At the DFT (PBEsol) level, rhombohedral CdO7Zn6 (space group R3m, rhombohedral) shows an enthalpy of formation of -1.38 eV/atom.